formula & space group & theory & remark & E_form [eV/atom] \\
\hline
BaCa₂C₃N₆ & C2/m, No. 12 & GGA-PBEsol & - & -0.9 \\
SrNa₂SiS₃Se & Cm, No. 8 & rev-vdW-DF2 & doubtful: it includes the strain energy of another functional's geometry & -1.3 \\
SrS₃ & Aea2, No. 41 & r2SCAN+D3(BJ) & - & -1.3 \\
TiRhAs & F-43m, No. 216 & SCAN & - & -1.1 \\
CaRhNiSn2 & I-4m2 & HSE & - & -0.5 \\
Ag₅Ge & C2/m, No. 12 & HSE & - & 0.1 \\
Al₂Cu₃Ge & R-3m, No. 166 & GGA-PBEsol & - & 0.0 \\
tetragonal double perovskite Sr₂GaSbO₆ & - & r²SCAN & - & -2.5 \\
BaAgP & I4₁md, No. 109 & PET-OMat-S (machine-learned potential) & - & -0.7 \\
In₂GaAsP₂ & Imm2, No. 44 & HSE & doubtful: it includes the strain energy of another functional's geometry & -0.4 \\
GeSi₅C₂ & P3m1, No. 156 & GGA-PBEsol & - & 0.3 \\
NiAs-type BeTe & - & RPA@r2SCAN & - & 0.0 \\
CaAl₂SeTe₃ & P1, No. 1 & r²SCAN & - & -1.0 \\
In₄TeSeS₂ & R3m, No. 160 & r2SCAN+D3(BJ) & - & -0.6 \\
AgNi₃Al₄ & Cmmm, No. 65 & DFT-LDA & - & -0.5 \\
Ti₂Zr₂N₃ & C2/m, No. 12 & rSCAN & doubtful: it includes the strain energy of another functional's geometry & -1.7 \\